| Compound | System | Theory | Remark | Result |
|---|---|---|---|---|
| amorphous InGaZnO4 | reaction In-O + H2 → In-H + H-O of one molecule with one In-O bond, at one 2.18 Å bond picked as typical, with the attacked In bonded to 5 O, and the leaving O to 1 Ga, 1 Zn and 1 In at angles of 114° and 126° to the bond | r2SCAN+rVV10 | a learned potential made the glass; reducing the cations instead may be far more favourable | zero-point correction to the transition-state energy (relative to the free gas and the empty glass) 0.11 eV |
| amorphous SiO2 of ordinary density, built by bond switching | reaction Si-O + HCl → Si-Cl + H-O of one molecule with one Si-O bond, at one 1.64 Å bond picked for a low transition state, with the attacked Si bonded to 4 O, and the leaving O to 2 Si at an angle of 113° to the bond | r2SCAN+rVV10 | the glass is a bond-switching model; rough, as the saddle's unstable mode wasn't resolved | zero-point correction to the transition-state energy (relative to the free gas and the empty glass) 0.06 eV |
| mono-I-terminated Si(100)-(2×1) (one I bonded to each dimer atom) | etch step (*Si)2(*SiI)SiI + Br(g) → (*Si)2SiIBr + *SiI• (Br• breaking the Si-Si dimer bond), 1.18 nm² supercell | r2SCAN+rVV10 | includes the strain of a crowded layer; without the halogen atom's spin-orbit coupling | zero-point correction to the transition-state energy (relative to the separated reactants) 0.00 eV; zero-point correction to the adsorption energy before reaction 0.01 eV |